Calculated properties

calcium chromium niobium oxide (Ca2CrNbO6) in No. 14 by r2SCAN+U => u_rms(Ca) along a at 298 K 0.080 Å, b-axis RMS displacement of Ca at 298 K 0.080 Å, r.m.s. amplitude of thermal vibration of Ca along the c-axis at T = 298 K 0.082 Å, u_rms(Cr) along a at 298 K 0.053 Å, b-axis RMS displacement of Cr at 298 K 0.053 Å, r.m.s. amplitude of thermal vibration of Cr along the c-axis at T = 298 K 0.053 Å
VNaSi2O6 in No. 15 by r2SCAN+U => u_rms(Na) along a at 298 K 0.131 Å, b-axis RMS displacement of Na at 298 K 0.091 Å, r.m.s. amplitude of thermal vibration of Na along the c-axis at T = 298 K 0.110 Å, u_rms(V) along a at 298 K 0.059 Å, b-axis RMS displacement of V at 298 K 0.062 Å, r.m.s. amplitude of thermal vibration of V along the c-axis at T = 298 K 0.060 Å
magnesium hafnium nitride (MgHfN2) in No. 62 by r2SCAN => u_rms(N) along a at 298 K 0.071 Å, b-axis RMS displacement of N at 298 K 0.062 Å, r.m.s. amplitude of thermal vibration of N along the c-axis at T = 298 K 0.071 Å
Cr3C in Pnma by r2SCAN => u_rms(Cr) along a at 298 K 0.055 Å, b-axis RMS displacement of Cr at 298 K 0.057 Å, r.m.s. amplitude of thermal vibration of Cr along the c-axis at T = 298 K 0.061 Å, u_rms(C) along a at 298 K 0.060 Å, b-axis RMS displacement of C at 298 K 0.069 Å, r.m.s. amplitude of thermal vibration of C along the c-axis at T = 298 K 0.074 Å
ordered Mg0.5Zn0.5S in No. 122 by r2SCAN => r.m.s. amplitude of thermal vibration of Mg along the c-axis at T = 298 K 0.108 Å, 298 K rms displacement ⟨u_⊥c²⟩^(1/2) of magnesium atoms 0.106 Å, r.m.s. amplitude of thermal vibration of Zn along the c-axis at T = 298 K 0.105 Å, 298 K rms displacement ⟨u_⊥c²⟩^(1/2) of zinc atoms 0.108 Å, r.m.s. amplitude of thermal vibration of S along the c-axis at T = 298 K 0.097 Å, 298 K rms displacement ⟨u_⊥c²⟩^(1/2) of sulfur atoms 0.097 Å
strontium hafnate (SrHfO3) in No. 62 by r2SCAN => u_rms(O) along a at 298 K 0.090 Å, b-axis RMS displacement of O at 298 K 0.088 Å, r.m.s. amplitude of thermal vibration of O along the c-axis at T = 298 K 0.085 Å
Ba4CaF10 in I4/m by r2SCAN => r.m.s. amplitude of thermal vibration of Ba along the c-axis at T = 298 K 0.089 Å, 298 K rms displacement ⟨u_⊥c²⟩^(1/2) of barium atoms 0.090 Å, r.m.s. amplitude of thermal vibration of Ca along the c-axis at T = 298 K 0.096 Å, 298 K rms displacement ⟨u_⊥c²⟩^(1/2) of calcium atoms 0.096 Å, r.m.s. amplitude of thermal vibration of F along the c-axis at T = 298 K 0.114 Å, 298 K rms displacement ⟨u_⊥c²⟩^(1/2) of fluorine atoms 0.114 Å
YIn3Se4 in R-3m by r2SCAN+rVV10 => r.m.s. amplitude of thermal vibration of Y along the c-axis at T = 298 K 0.123 Å, 298 K rms displacement ⟨u_⊥c²⟩^(1/2) of yttrium atoms 0.083 Å, r.m.s. amplitude of thermal vibration of In along the c-axis at T = 298 K 0.191 Å, 298 K rms displacement ⟨u_⊥c²⟩^(1/2) of indium atoms 0.146 Å, r.m.s. amplitude of thermal vibration of Se along the c-axis at T = 298 K 0.143 Å, 298 K rms displacement ⟨u_⊥c²⟩^(1/2) of selenium atoms 0.108 Å
sodium niobium sulfide (NaNbS6) in No. 9 by r2SCAN => u_rms(S) along a at 298 K 0.136 Å, b-axis RMS displacement of S at 298 K 0.140 Å, r.m.s. amplitude of thermal vibration of S along the c-axis at T = 298 K 0.116 Å
K2P2O5F2 in No. 15 by r2SCAN => u_rms(O) along a at 298 K 0.157 Å, b-axis RMS displacement of O at 298 K 0.192 Å, r.m.s. amplitude of thermal vibration of O along the c-axis at T = 298 K 0.150 Å, u_rms(F) along a at 298 K 0.190 Å, b-axis RMS displacement of F at 298 K 0.188 Å, r.m.s. amplitude of thermal vibration of F along the c-axis at T = 298 K 0.207 Å
Th-Pd-In compound Th2Pd2In in No. 127 by r2SCAN => r.m.s. amplitude of thermal vibration of Th along the c-axis at T = 298 K 0.080 Å, 298 K rms displacement ⟨u_⊥c²⟩^(1/2) of thorium atoms 0.089 Å, r.m.s. amplitude of thermal vibration of Pd along the c-axis at T = 298 K 0.103 Å, 298 K rms displacement ⟨u_⊥c²⟩^(1/2) of palladium atoms 0.099 Å, r.m.s. amplitude of thermal vibration of In along the c-axis at T = 298 K 0.122 Å, 298 K rms displacement ⟨u_⊥c²⟩^(1/2) of indium atoms 0.093 Å
chromium titanium tantalum oxide (CrTiTaO6) in No. 102 by r2SCAN+U => r.m.s. amplitude of thermal vibration of O along the c-axis at T = 298 K 0.064 Å, 298 K rms displacement ⟨u_⊥c²⟩^(1/2) of oxygen atoms 0.072 Å